## gaseous ZnMe2(py), name: dimethyl(pyridine)zinc
binary-encounter-Bethe (BEB) theory on Hartree-Fock orbitals with an ωB97M-V threshold results
remark: this method missed its lab check
peak total electron-impact ionization cross section: 20.7 Å²

## gaseous ZrF4(SMe2), name: (dimethyl sulfide)tetrafluorozirconium
binary-encounter-Bethe (BEB) theory on G0W0 levels//ωB97X-D3(BJ) results
remark: not checked against measurements
peak total electron-impact ionization cross section: 17.7 Å²
electron energy at the peak of the ionization cross section: 92 eV

## gaseous SnH(vinyl), name: hydrido(vinyl)tin
binary-encounter-Bethe (BEB) theory on Hartree-Fock orbitals with an ωB97M-V threshold results
remark: this method missed its lab check
peak total electron-impact ionization cross section: 9.96 Å²

## gaseous SeCl(NH2), name: amidochloroselenium
binary-encounter-Bethe (BEB) theory on G0W0 levels//ωB97X-D3(BJ) results
remark: this method missed its lab check
peak total electron-impact ionization cross section: 10.7 Å²

## gaseous ZrCpMe, name: (cyclopentadienyl)(methyl)zirconium
binary-encounter-Bethe (BEB) theory on G0W0 levels//ωB97X-D3(BJ) results
remark: not checked against measurements
peak total electron-impact ionization cross section: 22.3 Å²
electron energy at the peak of the ionization cross section: 66 eV

## gaseous ScCl3(thf), name: trichloro(tetrahydrofuran)scandium
binary-encounter-Bethe (BEB) theory on G0W0 levels//ωB97X-D3(BJ) results
remark: not checked against measurements
peak total electron-impact ionization cross section: 25.7 Å²
electron energy at the peak of the ionization cross section: 73 eV

## gaseous Cr(CO)2, name: dicarbonylchromium
binary-encounter-Bethe (BEB) theory on G0W0 levels//ωB97X-D3(BJ) results
remark: not checked against measurements; spin-contaminated
peak total electron-impact ionization cross section: 11.4 Å²
electron energy at the peak of the ionization cross section: 88 eV

## gaseous W(CO)5(thf), name: pentacarbonyl(tetrahydrofuran)tungsten
binary-encounter-Bethe (BEB) theory on G0W0 levels//ωB97X-D3(BJ) results
remark: not checked against measurements
peak total electron-impact ionization cross section: 34.4 Å²
electron energy at the peak of the ionization cross section: 82 eV

## gaseous YCl2(OEt), name: dichloro(ethoxo)yttrium
binary-encounter-Bethe (BEB) theory on G0W0 levels//ωB97X-D3(BJ) results
remark: not checked against measurements
peak total electron-impact ionization cross section: 18.9 Å²
electron energy at the peak of the ionization cross section: 72 eV

## gaseous B(NH2), name: amidoboron
binary-encounter-Bethe (BEB) theory on G0W0 levels//ωB97X-D3(BJ) results
remark: this method missed its lab check
peak total electron-impact ionization cross section: 4.82 Å²

## gaseous SO2F, name: fluorodioxosulfur
binary-encounter-Bethe (BEB) theory on G0W0 levels//ωB97X-D3(BJ) results
remark: this method missed its lab check
peak total electron-impact ionization cross section: 6.52 Å²

## gaseous GeMe(NH2)2, name: diamido(methyl)germanium
binary-encounter-Bethe (BEB) theory on G0W0 levels//ωB97X-D3(BJ) results
remark: this method missed its lab check
peak total electron-impact ionization cross section: 12.9 Å²